Within HSE06 with spin-orbit coupling, Bi1 In1 Te3 (P2₁/m, #11) is found to have a HSE06 band gap including spin–orbit coupling of 0.23 eV and an E_inv (HSE06, negative for inverted bands) of 0.70 eV.